First-principles data

1. theta-Al2O3, nitrogen-for-oxygen substitution complexed with a magnesium-for-aluminum substitution, charge +1, spin 1/2, on the O site with 3 Al at a mean 1.83 Å and the Al site with 6 O at a mean 1.93 Å, about C1 symmetry, nucleus: Al with 3 O at 1.72 to 1.76 Å and 1 N at 1.91 Å, 1.91 Å from the atom with the most spin: PBEsol on HSE06 geometries (remark: the isotropic part lacks core polarization) ²⁷Al Fermi contact coupling A_iso -21.3 MHz, axial part b of the aluminum-27 hyperfine interaction (A∥ = A_iso + 2b) 1.34 MHz
2. cubic CoSi2 in Fm-3m, one added atom of silicon, having replaced one Co by kick-out, that Co pushed off its site: r2SCAN + defect scattering theory (remark: not checked against measurements; less reliable, as a host atom has left its site) residual resistivity per atomic percent in the dilute limit 15.1 μΩ cm per at.%
3. metathesis reaction MoOF4 + BCl3 → MoOClF3 + BCl2F in the gas phase: CCSD(T)//ωB97X-D3(BJ) (remark: not checked against measurements; its basis overbinds saddles with such heavy atoms, so the barrier is probably too low) enthalpy of the singlet transition state for step 2 of 2 relative to the separated reactants at 298 K 5.1 kJ mol⁻¹
4. the transition state in the aqueous oxidation of the Si-H bond of Si(GeH3)3-H (a cluster model of SiGe) by peracetic acid with HF, 3 further explicit waters, etchant at 1 mol/L, its parts already together, one-step oxidation; at this point: Si-O forms, H-O forms, Si-H breaks, O-O breaks and 4 H transfers: B3LYP-D4/C-PCM d(Si–H) for the bond to the leaving group 1.555 angstrom, abs(ν_imag) 585 cm⁻¹, Si-O distance (forming bond) 1.829 angstrom, angle between the forming bond and the leaving-group bond 62 deg
5. atomic chlorine (one atom) on free-standing perfect graphene: HSE06-D3(BJ) on r2SCAN+rVV10 geometries (remark: r2SCAN+rVV10 missed the one such barrier measured; bonds of the sheet break open; partly strain, at r2SCAN+rVV10's lattice constant) transition-state energy for permeation relative to the free atom 13.36 eV, energy at the through-sheet transition state with respect to half a Cl2 molecule 14.67 eV
6. initially bare Si(100), with buckled dimers (p(2×2)), then modified (added HCl: 1.7 per nm²), recoil ejection of H from the surface, kick along the outward normal to the H atom, which has 1 H-Si bond to the surface and lies 0.51 Å below the highest atom, 1.18 nm² cell at 0 K, one trajectory after a recoil of 3.706 eV: r2SCAN molecular dynamics instantaneous E_k of H in the surface-normal direction at 2.14 fs 2.60 eV, instantaneous E_k of H in the surface-normal direction at 4.94 fs 1.17 eV, instantaneous E_k of H in the surface-normal direction at 9.17 fs 0.51 eV, instantaneous E_k of H in the surface-normal direction at 15.19 fs 0.25 eV
7. O-vacancy defect near the interface of an amorphous HfO2 film on amorphous Al2O3, site in the amorphous HfO2 film, 3.0 Å off interface 1, CN = 3 (Hf): HSE (remark: one site in one model) total spin moment in charge state +1 1 μB, minimum Hf–Hf distance across the vacancy (q = +1) 3.29 angstrom, max. Hirshfeld spin per atom (Hf, q = +1) 0.27 μB
8. V on Si's site with added H near the interface of nitrided SiO2 on the polar faces of 4H-SiC, depth 3.1 Å into 4H-SiC measured from interface 1, the (0001) Si face of 4H-SiC facing nitrided SiO2: HSE (remark: one site in one model) total spin moment in charge state +2 0.00 μB
9. Ta6 cluster adsorbed on clean ZrN(100), prior to any reaction with the substrate: RPBE (remark: the same calculation in r2SCAN+rVV10 missed its lab check; a larger cell may hold a lower, longer shape; the program warned about an electronic state) heaped or upright minus flat-lying energy difference 0.43 eV
10. monoclinic Ga2O3, nitrogen-for-oxygen substitution complexed with a magnesium-for-gallium substitution, charge +3, spin 1/2, on the O site with 3 Ga at a mean 1.91 Å and the Ga site with 6 O at a mean 2.00 Å, about C1 symmetry, nucleus: Ga with 4 O at 1.79 to 2.03 Å, 2.76 Å from the atom with the most spin: PBEsol on HSE06 geometries (remark: the isotropic part lacks core polarization) gallium-69 contact hyperfine constant 57.3 MHz, Ga-69 dipolar hyperfine constant A_dip (A∥ = A_iso + 2A_dip) 6.60 MHz
11. ZrHfO4 in Pc, yttrium-for-zirconium substitution complexed with a carbon-for-oxygen substitution, ferroelectric orthorhombic phase with alternating (001) planes of Hf and Zr, q = -1, at the O site neighboring 2 Hf at 2.13–2.25 Å and 2 Zr at 2.13–2.26 Å: r²SCAN (remark: such values missed their lab check) initial-state O 1s core-level binding energy shift relative to the pristine crystal for an atom 3.0 Å from the defect center -0.57 eV, initial-state O 1s core-level binding energy shift relative to the pristine crystal for an atom 3.1 Å from the defect center -0.26 eV, initial-state O 1s core-level binding energy shift relative to the pristine crystal for an atom 3.2 Å from the defect center -0.38 eV, initial-state O 1s core-level binding energy shift relative to the pristine crystal for an atom 3.4 Å from the defect center -0.27 eV, initial-state O 1s core-level binding energy shift relative to the pristine crystal for an atom 3.5 Å from the defect center -0.36 eV
12. gas-phase dissociative ionization e⁻ + Ti(NMe2)2(OH) → Ti(NMe2)(OH) + NMe2⁺ (rearranged) + 2 e⁻: B2GP-PLYP-D3(BJ)//ωB97X-D3(BJ) (remark: not checked against measurements) 0 K thermochemical threshold energy 9.35 eV
13. cubic Rh in Fm-3m, random substitution of rhodium by niobium, 2.9 defects per 100 lattice sites: r2SCAN on PBEsol geometries N(E_F) 1.1 states/(eV atom)
14. amorphous In-Ga oxide (In:Ga = 1:1), O atom (bonded to 3 Ga; 2.44 Å from the defect) at an O vacancy (charge +2; the missing O was bonded to 1 In and 3 Ga; nearest metals Ga at 2.2 Å, Ga at 2.3 Å, Ga at 2.3 Å, In at 2.7 Å and Ga at 3.0 Å): r²SCAN (remark: not checked against measurements; a learned potential made the glass; without the cell's charged background, about 0.2 eV higher per unit of positive charge; with the core hole its sign may differ) O 1s BE shift (initial state only) vs. mean O BE of the defect-free film 0.51 eV, initial-state chemical shift of the O 1s XPS binding energy from the same atom's defect-free value 0.54 eV
15. Cl-terminated Si0.5Ge0.5(100)-(2×1) surface with one Cl per dimer atom, etch step H(g) → H (on the site's own Ge), with the surface's Ge-Si and Ge-Cl parted, and Si-Cl formed (the first reaction of H• near the Ge-Si back bond of (*Si)GeCl3; once the site has reacted with 2 Cl2), starting geometry around one Ge atom: Ge-Cl bonds of 2.17, 2.17 and 2.17 Å, Ge-Si bond of 2.52 Å, in a cell of 1.22 nm²: HSE06-D3(BJ)//r2SCAN+rVV10 (remark: this method missed its lab check on barriers; another bond may react more easily; includes the strain of a crowded layer; one random arrangement of the alloy; semilocal DFT tends to lower or remove radicals' barriers; the path was followed in a higher electronic state) forward activation barrier starting from the adsorbed reactant 0.34 eV, TS energy relative to separated reactants 0.32 eV, transition-state energy relative to the final state, E_TS − E_FS 1.92 eV, overall activation barrier (maximum energy increase from any state to a subsequent one) 0.34 eV
16. hexagonal VN in P-6m2, lithium impurity atoms dissolved, chemical-potential range limited by precipitation of the pure elements or by vacancies forming spontaneously, without other compounds as competing phases: optB86b-vdW on r2SCAN geometries (remark: the same calculation in r2SCAN missed its lab check; this route is in doubt) activation energy for V-vacancy-mediated diffusion at equilibrium under V-rich conditions, referenced to the most stable site 6.38 eV, equilibrium activation energy for diffusion by the V vacancy mechanism, relative to its most stable site (N-rich limit) 3.65 eV
17. In-Ga-Zn oxide (amorphous, 1:3:6 metal atomic ratio), O atom (neighbours Zn at 1.95 Å (which has 4 O), Ga at 1.96 Å (3 O), Zn at 1.98 Å (4 O), In at 2.21 Å (5 O); 3.21 Å from the defect) at an O vacancy (charge 0; the missing O was bonded to 1 Ga and 2 Zn; nearest metals Zn at 1.3 Å, Ga at 1.6 Å, Ga at 2.8 Å, Zn at 2.9 Å and Zn at 3.4 Å): HSE06 ΔSCF on r2SCAN geometries (remark: not checked against measurements; a learned potential made the glass) core-electron binding energy shift ΔCEBE of O 1s from the O mean in the defect-free film 0.03 eV
18. first transition state in the aqueous cleavage of the Ge-O bond of Ge(GeH3)(OH)2-OGeH3 (a cluster model of germanium's native oxide) by H2O2 (keeping its O-O bond), 3 further explicit waters, etchant at 1 mol/L, associative path; at this point: Ge-O forms and 2 H transfers: ωB97M-V/SMD//B3LYP-D4 Ge-O Wiberg bond order (bond to the leaving group) 0.65, IAO charge on the central Ge atom 1.30 e, IAO atomic charge on the departing O atom -0.90 e, Wiberg bond index (WBI) for the incipient Ge–O bond 0.36
19. bixbyite In2O3, zinc-for-indium substitution complexed with a tin-for-indium substitution, charge +1, spin 1/2, on the In site with 6 O at a mean 2.19 Å and the In site with 6 O at a mean 2.19 Å, about C1 symmetry, nucleus: Sn with 6 O at 2.06 to 2.14 Å, part of the defect, 5.67 Å from the atom with the most spin: r2SCAN on HSE06 geometries (remark: a lower, rearranged state exists; the isotropic part lacks core polarization) isotropic ¹¹⁹Sn hyperfine coupling constant A_iso 5.53 MHz, ¹¹⁹Sn dipolar hyperfine coupling T (A∥ = a_iso + 2T) -0.12 MHz
20. monoclinic HfO2 in P2_1/c, tin-for-hafnium substitution complexed with a lutetium-for-hafnium substitution, charge -1, atom: O with 1 Sn at 2.00 Å, 1 Hf at 2.08 Å and 1 Lu at 2.16 Å, 2.0 Å from the defect: PBEsol ΔSCF on r2SCAN geometries (remark: such values missed their lab check) ΔE_B(O 1s) relative to the same site in the perfect lattice -0.39 eV, ΔE_B(O 1s) relative to the perfect-crystal O site average -0.63 eV
21. hydrogenated amorphous silicon (a-Si:H) containing 10% hydrogen (H12Si108 supercell), reaction Si-Si + CH3OH → Si-OCH3 + H-Si of one molecule with one Si-Si bond, at one 2.38 Å bond picked as typical, with the attacked Si bonded to 4 Si, and the leaving Si to 4 Si at angles of 96°, 110° and 131° to the bond, before the molecule comes: r2SCAN+rVV10 (remark: a learned potential made the glass) q_Bader(attacked Si) 0.02 e, Bader charge of the leaving silicon 0.14 e
22. *Si3H8 + *F → *SiH3SiH2SiH2 + *HF on the mixed Si/Ti-terminated Ti5Si3(0001) surface: RPBE//rev-vdW-DF2 (remark: the program warned about an electronic state; a much lower path may exist; only an estimate, as no saddle converged) E_a relative to separately adsorbed reactants 2.37 eV
23. amorphous Hf2Si2O5N2, reaction Hf-O + HBr → Hf-Br + H-O of one molecule with one Hf-O bond, at one 1.97 Å bond picked as typical, with the attacked Hf bonded to 4 O and 2 N, and the leaving O to 2 Hf at an angle of 132° to the bond, in the product: r2SCAN+rVV10 (remark: a learned potential made the glass; other bonds change too; the molecule falls apart with no barrier; the attacked bond doesn't fully break) Hf–O distance (attacked atom to leaving atom) 2.18 angstrom, r(Hf_attacked–Br_molecule) 2.86 angstrom, distance between the attacking molecule's bromine and the transferring hydrogen 3.16 angstrom, O···H distance (leaving atom to transferred atom) 1.00 angstrom
24. wurtzite ZnO in P63mc, N on O's site next to a vacancy of Zn, net spin 1 μB at charge 0 and 2 μB at charge -1, in a metastable form at charge 0: HISS (remark: one charge is never the lowest (negative U); may be a broken-symmetry spin state; such values missed their lab check) vertical PL energy, conduction band electron captured by the defect at q = 0 1.12 eV, E_opt (vertical), electron photoionization to the conduction band from charge -1 3.12 eV, photon energy of vertical emission on hole capture at charge -1, if radiative 0.34 eV, vertical photoionization energy for hole emission from charge state 0 2.34 eV
25. wurtzite AlN in P6_3mc, gallium-for-aluminum substitution complexed with a carbon-for-nitrogen substitution, charge-state-specific ground-state geometry: HSE (remark: not checked against measurements) change in defect formation energy at -1.5% volumetric strain under hydrostatic deformation, charge state -1, Fermi level at the VBM 125 meV, change in defect formation energy at +1.5% volumetric strain under hydrostatic deformation, charge state -1, Fermi level at the VBM -124 meV, change in defect formation energy at -2% biaxial strain in the (001) plane for charge state -1, with the Fermi level at the VBM 434 meV, change in defect formation energy at +2% biaxial strain in the (001) plane for charge state -1, with the Fermi level at the VBM -447 meV, formation enthalpy change of the defect in charge state -1 with uniaxial loading along [100] to -1% strain, preferred orientation, Fermi energy at the valence-band edge 82 meV, formation enthalpy change of the defect in charge state -1 with uniaxial loading along [100] to +1% strain, preferred orientation, Fermi energy at the valence-band edge -82 meV
26. In-Ga-Zn oxide (amorphous, 4:1:1 metal atomic ratio), O atom (bonded to 2 In and 1 Zn; 3.34 Å from the defect) at an O vacancy (charge +2; the missing O was bonded to 2 In and 1 Zn; nearest metals In at 2.3 Å, Zn at 2.4 Å, In at 2.6 Å, Zn at 2.9 Å and In at 3.1 Å): r²SCAN (remark: such values missed their lab check; a learned potential made the glass) electric quadrupole coupling constant C_Q of the O-17 nucleus 6.00 MHz, electric field gradient asymmetry parameter 0.50
27. Ta-for-S substitution in a freestanding 2H-phase WS2 monolayer: r2SCAN+rVV10 (remark: not checked against measurements) neutral defect formation energy referenced to bcc Ta and α-S 5.44 eV
28. wurtzite GaN in P6_3mc, gallium-site vacancy complexed with a zinc-for-gallium substitution, charge -1, spin 3/2, about C1 symmetry, nucleus: N with 3 Ga at 1.93 Å, 3.54 Å from the atom with the most spin: HSE principal component of A(¹⁴N) with the smallest absolute value -0.17 MHz, intermediate-magnitude principal value of the ¹⁴N hyperfine tensor -0.21 MHz, ¹⁴N HFC tensor principal value of greatest magnitude 36.7 MHz, core spin-polarisation contribution to the ¹⁴N Fermi contact term -12.5 MHz
29. hydroxylated α-cristobalite SiO2(101) (single silanols, 4.9 OH/nm²), loss peak (mostly the O-H stretch of weakly hydrogen-bonded OH bonded to Si) in the infrared difference spectrum (after less before, reacting groups only, field normal to the surface, 20 cm-1 line width) of the step O-H* + SiMe3(NMe2) → O-SiMe3* + HNMe2, in-plane cell area of 1.6 nm²: r2SCAN+rVV10 (remark: such values missed their lab check in r2SCAN+rVV10; the product may have lower forms) harmonic frequency 3697 cm⁻¹
30. the third transition state in the aqueous cleavage of the Hf-O bond of Hf(OH)3-OY(OH)2(H2O) (a cluster model of doped or mixed HfO2) by HF2⁻, 3 further explicit waters, etchant at 1 mol/L, a path on which the metal first binds the new group; at this point: Hf-O breaks: B3LYP-D4/C-PCM d(Hf–O) for the bond to the leaving group 2.915 angstrom, abs(ν_imag) 102 cm⁻¹
31. O2* dissociation to 2 O* on Ir(111) pre-covered with 7.8 Cl atoms/nm², in-plane cell area 1.03 nm²: harmonic transition-state theory on optB88-vdW//rev-vdW-DF2 (remark: the same calculation in rev-vdW-DF2 missed its lab check on clean surfaces' barriers; the layer rearranges into a higher form than its reference, and a lower one may exist; the search may have missed a lower arrangement of the layer) log10(k_f/s⁻¹) at 200 °C 11.8, log10(k_f/s⁻¹) at 300 °C 12.1, log10(k_f/s⁻¹) at 400 °C 12.2, log10 of the reverse reaction rate per site in s⁻¹ at unit coverages and 300 °C 2.4
32. bare NiAl(110) surface, ordered monolayer of the carboxylic acid C7H5F9O2 (R-COOH → RCOO* + ½ H2, R = 1H,1H,2H,2H-perfluorohexyl): optB88-vdW on rev-vdW-DF2 geometries (remark: not checked against measurements; a small difference, which magnifies errors) grafting energy per additional molecule between grafting densities of 2.47 and 2.89 nm⁻² (negative = favourable) -2.9 eV, grafting energy per additional molecule between grafting densities of 2.89 and 3.46 nm⁻² (negative = favourable) -1.7 eV